DFT results

compound	system	functional	remark	result
SiMe3(OMe) adsorbed on α-cristobalite SiO2(101) with 2.4 OSiMe3 and 2.4 OH per nm²	molecular adsorption, coverage 0.61 nm⁻²	RPBE-D3//r2SCAN+rVV10	not checked against measurements; distant slab atoms move, so it may depend on the cell's size; one of several forms of this termination	adsorption energy (negative if bound) -0.55 eV
AsH3 adsorbed on bare bixbyite-structured Y2O3(111)	molecular adsorption, coverage 0.52 nm⁻²	HSE06-D3//r2SCAN+rVV10	not checked against measurements; at best metastable, as a reacted form is lower in r2SCAN+rVV10	adsorption energy (negative if bound) -0.70 eV
SiMe3(NHSiMe3) adsorbed on bare CoSi2(111), ending in a Si-Co-Si trilayer	molecular adsorption, coverage 0.91 nm⁻²	rev-vdW-DF2	not checked against measurements	adsorption energy (negative if bound) -0.60 eV
CO-adsorbed hydroxylated m-HfO2 (-111) surface, 2.3 bridging and 2.3 terminal OH groups/nm²	molecular adsorption, coverage 0.76 nm⁻²	rev-vdW-DF2//r2SCAN+rVV10	not checked against measurements	adsorption energy (negative if bound) -0.54 eV
C2H4 adsorbed on Rh(111) precovered with 6.0 CH3C per nm²	1.01 nm² cell	r2SCAN+rVV10//rev-vdW-DF2	the same calculation in rev-vdW-DF2 missed its lab check on clean surfaces; the slab's lower magnetic state isn't used	adsorption energy (negative if bound) -1.16 eV; change in adsorption energy from the clean surface (positive if weaker) 0.33 eV
BH2Cl_ads on copper (111)	-	r2SCAN+rVV10//rev-vdW-DF2	the same calculation in rev-vdW-DF2 missed its lab check	adsorption energy (negative if bound) -1.39 eV; formation energy (against BH3(g), HCl(g) and H2(g)) -2.33 eV
CO2 adsorbed on hydroxylated α-Al2O3(0001), with 15.3 bridging OH per nm²	coverage 0.73 per nm², intact	r2SCAN+rVV10	not checked against measurements	adsorption energy (negative if bound) -0.41 eV
SiH2Br2 adsorbed on the (110) facet of tetragonal-phase MoSi2 terminated by molybdenum and silicon	-	RPBE//rev-vdW-DF2	the same calculation in rev-vdW-DF2 missed its lab check; a pose with a barely broken bond is lower; some starts fell apart, so it may be short-lived	adsorption energy (negative if bound) -0.94 eV; formation energy (against HBr(g), SiH4(g) and H2(g)) -2.32 eV
CH3NH2 adsorbed on Si-terminated t-WSi2(112)	-	optB88-vdW//rev-vdW-DF2	the same calculation in rev-vdW-DF2 missed its lab check	adsorption energy (negative if bound) -1.27 eV; formation energy (against CH4(g), NH3(g) and H2(g)) -0.24 eV
HCHO adsorbed on Ru(0001), with a full layer of H in fcc hollows	coverage 0.99 per nm², intact	vdW-DF2	not checked against measurements; at best metastable, as a reacted form is lower in r2SCAN+rVV10	adsorption energy (negative if bound) -0.19 eV
H2S on NH2/H-terminated Si(100)-(2×1), one of each per dimer, with the NH2 groups all on one side of the dimer row	molecular adsorption, coverage 0.85 nm⁻²	r2SCAN+rVV10	not checked against measurements	adsorption energy (negative if bound) -0.34 eV
AlMeCl2 adsorbed on Ir(111), with a quarter layer of O in fcc hollows (2×2)	molecular adsorption, coverage 0.98 nm⁻²	r2SCAN+rVV10	not checked against measurements; counts from the monomer, though the vapour can be largely dimers; at best metastable, as a reacted form is lower in r2SCAN+rVV10	adsorption energy (negative if bound) -2.25 eV